Calculated properties

1. ZnEt2 adsorbed on bare cubic TaN(100), distorted, not dissociated, surface concentration 0.65E14 cm-2: r²SCAN+rVV10 (remark: the thin slab distorts; the surface is metastable, as it has a lower form) shortest bond from adsorbate C to surface Ta 2.81 angstrom, shortest bond from adsorbate Zn to surface Ta 2.80 angstrom, shortest bond from adsorbate Zn to surface N 2.08 angstrom, largest adsorption-induced change in Zn-C bond length 0.056 angstrom, largest adsorption-induced change in C-H bond length 0.012 angstrom
2. Ru(CH2CHCHCH)(CO)3 on Ru(0001): RPBE//rev-vdW-DF2 (remark: the same calculation in rev-vdW-DF2 missed its lab check) formation energy relative to Ru(s), CH4(g), H2O(g) and H2(g) 9.37 eV
3. H interstitial at Si3N4/polar GaN interfaces, 0.2 Å into the amorphous Si3N4 from interface 2, the N face, (000-1), of GaN against Si3N4, bonded to 1 N at charge +1, bonded to 1 N at charge -1, Fermi level at the VBM of GaN, against H2 molecules: r²SCAN (remark: one site in one model; not checked against measurements) defect formation energy in charge state +1 -2.63 eV
4. amorphous InGaZnO4, metal atom (of those within 4 Å) whose 1s level changes most at interstitial H (charge +1): HSE06 on r²SCAN geometries (remark: such values missed their lab check, which had only other elements; a learned potential made the glass; some sites include a lasting rearrangement of the glass) mean absolute nuclear quadrupole coupling constant C_Q of indium-115 across 11 sites where that atom is indium 267 MHz, unsigned quadrupolar coupling C_Q of the ¹¹⁵In nucleus, lowest value among 11 sites where the species is In 221 MHz, ¹¹⁵In nuclear quadrupole coupling constant C_Q (absolute value, maximum over 11 indium sites) 358 MHz, variability (1 SD) in the magnitude of the ¹¹⁵In QCC (C_Q) across 11 In-occupied sites 39 MHz, ¹¹⁵In C_Q magnitude (mean of the 7 sites with 5 O neighbors) 262 MHz, ¹¹⁵In C_Q magnitude (mean of the 4 sites with 6 O neighbors) 274 MHz
5. the reaction AlH(CH3)Cl* → AlH(CH3)* + Cl* on Al-terminated θ-CuAl2(001): rev-vdW-DF2 (remark: this method missed its lab check) reaction barrier measured from the adsorbed reactant 0.24 eV, energy of the activated complex relative to the reactant in the gas phase -1.51 eV
6. a free-standing (110) film of 2 cation layers cut from tetragonal (P42/nmc) HfO2, indexed on a 3.6 × 3.6 × 5.2 Å cell, with 2 × (O replaced by 2 F) on each face per 26 Å² cell: PBEsol on r²SCAN+rVV10 geometries (remark: not checked against measurements) bulk energy difference ΔE, parent phase minus monoclinic (P21/c) phase 134.8 meV per cation
7. wurtzite AlN with Yb on 16.7% of the cation sites, stress-free, one quasi-random Al40Yb8N48 cell: r²SCAN+rVV10 (remark: this method missed its lab check) thickness-mode electromechanical coupling coefficient kt² 11.1 %
8. Al2O3 glass, reaction Al-O + H2O → Al-OH + H-O of one molecule with one Al-O bond, representative scissile bond of 1.79 Å, attacked Al center 4-fold coordinated by O, departing O 3-fold by Al, angled 125° and 134° from that bond: rev-vdW-DF2 on r²SCAN+rVV10 geometries (remark: the same calculation in r2SCAN+rVV10 missed its lab check on reaction energies; a learned potential made the glass; other bonds change too; the search is unsure in glasses with a metal; the attacked bond doesn't fully break) energy of reaction from the separated gas molecule and glass, negative when energetically favored 0.70 eV